Calculated properties

Task: estimate the rev-vdW-DF2 result for the elementary step BHN(CH₃)₂* + * → N(CH₃)₂* + BH* on Mo(110).
Answer: dTS(B-N), breaking bond 2.30 angstrom, modulus of the imaginary harmonic frequency of the transition structure on a rigid slab 299 cm⁻¹, transition-state net Bader charge of the adsorbate -0.87 e and zero-point energy correction to the forward activation energy -0.08 eV